TaMoS3Te (P3m1) (+2% biaxial strain in the (0001) plane, other dimensions held) was studied in OFR2, where its electronic density of states near the Fermi level (within about 0.2 eV) equals 0.320 states/eV per atom, its spin polarization near the Fermi level equals -4.86 % and its max. atomic spin moment ms equals 0.379 Bohr magnetons.
NiAuIn₂ (P-3m1) was studied in OFR2, where its electronic density of states near the Fermi level (within about 0.2 eV) equals 0.419 states/eV per atom and its ⟨vF⟩ equals 8.591 10⁵ m/s.
Ti₃Mo₃IrCu (R3) was studied in PBEsol, where its electronic density of states near the Fermi level (within about 0.2 eV) equals 0.771 states/eV per atom, its G_VRH equals 96.36 GPa, its Young's modulus E in the Hill approximation equals 251.8 GPa, its elastic stiffness c11 equals 339.7 GPa, its elastic stiffness c12 equals 147.8 GPa and its elastic stiffness c13 equals 166.3 GPa.
Within LDA, ZrCo₂Sb₂ (I4/mmm) is found to have an electronic density of states near the Fermi level (within about 0.2 eV) of 0.558 states/eV per atom, a spin polarization near the Fermi level of -21.11 % and a max. atomic spin moment ms of 0.600 Bohr magnetons.